Simulation summary

Au₆In₄SnBi intermetallic [No. 12] (-3.6% (010) biaxial strain, out-of-plane dimension fixed) was studied in GGA-PBE (remark: doubtful: a control may not isolate what it is meant to, or may not be quite as described), where its density of electronic states g(E) within roughly 0.4 eV on either side of the Fermi level equals 0.385 states/eV per atom, its strain-induced change in total energy equals 16.91 meV atom⁻¹ and its half-trace of the in-plane stress tensor (compression negative) equals -3.347 GPa.

Within LAK, CaMg₄Mn intermetallic [No. 187] is found to have a density of electronic states g(E) within roughly 0.4 eV on either side of the Fermi level of 0.558 states/eV per atom, an electron spin polarization in an energy window around E_F of -12.77 % and a maximum local spin moment of 4.400 μ_B.

Hf₂ZrNbO₈ (hafnium zirconium niobium oxide) [No. 25] (under uniaxial strain of -0.75% in the [100] direction) was studied in DFT-LDA (remark: doubtful), where its density of electronic states g(E) within roughly 0.4 eV on either side of the Fermi level equals 0.258 states/eV per atom.

Hf₃Zr₂S₅Te₅ [No. 156] (+1.5% (0001) biaxial strain, out-of-plane dimension fixed) was studied in PBE+D3(BJ) (remark: doubtful), where its density of electronic states g(E) within roughly 0.4 eV on either side of the Fermi level equals 0.232 states/eV per atom.

Within r2SCAN meta-GGA, TaW₃S₆Te₂ [No. 156] (ε = +1.5% along [1-100], all other strain components zero) (remark: doubtful) is found to have a density of electronic states g(E) within roughly 0.4 eV on either side of the Fermi level of 0.239 states/eV per atom.

TaW₃Se₄Te₄ [No. 156] was studied in r2SCAN+rVV10, where its density of electronic states g(E) within roughly 0.4 eV on either side of the Fermi level equals 0.205 states/eV per atom.

W₂MoS₆O₃ [No. 65] was studied in GGA-PBE, where its density of electronic states g(E) within roughly 0.4 eV on either side of the Fermi level equals 0.317 states/eV per atom.

Within r2SCAN meta-GGA, Mn₂OS [No. 166] (spin polarization neglected) is found to have a density of electronic states g(E) within roughly 0.4 eV on either side of the Fermi level of 1.044 states/eV per atom.

Within DFT-LDA, Ti₃AlC₂ (titanium aluminum carbide) [No. 194] (-2% equibiaxial strain in (0001)) (remark: doubtful: the average over energy may be far from the value at the Fermi level itself, and can even change the other way) is found to have a density of electronic states g(E) within roughly 0.4 eV on either side of the Fermi level of 0.344 states/eV per atom.

Ti₄Ir₇Co intermetallic [No. 12] (pressurized to 2.5 GPa) was studied in GGA-PBE, where its density of electronic states g(E) within roughly 0.4 eV on either side of the Fermi level equals 1.215 states/eV per atom.

Within PW91, Ba₃Ag₂ intermetallic [No. 148] (under uniaxial strain of +2% in the [11-20] direction) is found to have a density of electronic states g(E) within roughly 0.4 eV on either side of the Fermi level of 0.833 states/eV per atom.

Ti2Ni2Cu2Al9 [P3m1] (+3.38% shear strain between [0001] and [11-20]) was studied in r2SCAN meta-GGA, where its density of electronic states g(E) within roughly 0.4 eV on either side of the Fermi level equals 0.447 states/eV per atom, its strain-induced change in total energy equals 3.741 meV atom⁻¹ and its shearing stress (τ) equals 2.295 GPa.